CHNH* fragmentation step giving CH* + NH* on an Mo(111) slab / RPBE//rev-vdW-DF2 (remark: not checked against measurements) / reaction energy for separately adsorbed reactants and products: -0.79 eV
gaseous In2(C8H18As)2(Et)4 (C8H18As has SMILES CC(C)(C)[As-]C(C)(C)C), from the crystal with space group P2/c, 2 formula units per primitive cell / rev-vdW-DF2 / dipole moment magnitude: 0.00 D / average length of the In–C bonds: 2.216 Å / average length of the In–As bonds: 2.743 Å
F adsorbed on free-standing single-layer 2H-MoS2 / dielectric-dependent range-separated hybrid r²SCAN / equilibrium charge state at midgap: 0.00 e / highest stable charge state: 1 e / minimum stable defect charge q_min: -1 e
β-Si3N4(0001) (NH2: 6.0 nm⁻², NH: 6.0 nm⁻²), gain peak (mostly the twist of NH2 bonded to two Si) in the infrared difference spectrum (after less before, reacting groups only, field normal to the surface, 20 cm-1 line width) of the step N-H* + MoCl5 → N-MoCl4* + HCl, in-plane cell area of 1.5 nm² / r²SCAN+rVV10 (remark: such values missed their lab check in r2SCAN+rVV10; the product may have lower forms) / harmonic vibrational frequency: 1135 cm-1